DFT results

amorphous Al₂O₃ surface with an OH density of 7.2 nm⁻², reaction B2H6 → B2H6* (in which its B-H bond parts), 1.11 nm² supercell | ωB97M-V//r2SCAN+rVV10 (remark: r2SCAN+rVV10 missed its lab check on barriers; includes a surface proton's move; one patch of a glass that a learned potential made; the slab has a lower form) | activation barrier relative to the adsorbed state 0.54 eV
Cl-terminated Si(100)-(2×1), one Cl per dimer atom, etch step (*Ge)2SiCl2 → the surface without it + SiCl2(g) (SiCl2 leaving; once the site has reacted with 1 Cl2; Ge in place of two of the site's Si neighbours), 1.18 nm² surface cell | r2SCAN+rVV10 (remark: includes the strain of a crowded layer) | Si-Ge interatomic distance at the saddle point, shorter of two bonds the reaction breaks 3.29 angstrom | Si-Ge distance at the transition state, a bond that the reaction breaks, longer of two 4.20 angstrom | lower bound on ν‡, the imaginary frequency at the saddle point 37 cm^-1
gaseous TaCl4(OEt), name: tetrachloro(ethoxo)tantalum | r2SCAN-D4//ωB97X-D3(BJ) (remark: not checked against measurements) | vertical IP 10.05 eV | adiabatic ionization energy 9.50 eV | electron affinity (vertical) 1.59 eV | AEA 1.87 eV | E(neutral) − E(anion) at the anion's equilibrium geometry 2.15 eV
Σ29 (423)[11-2] symmetric tilt grain boundary in diamond-cubic C | PBEsol (remark: not checked against measurements) | grain boundary energy 3.997 J/m2